Computed values

Crystal & Space group & Theory & Formation energy referenced to the Fmmm phases of Fr$_2$Sb$_3$ and Fr$_2$As$_3$ [meV/atom] \\
\hline
Fr$_2$Sb$_2$As & Fmmm & GGA-PBEsol & 16.99 \\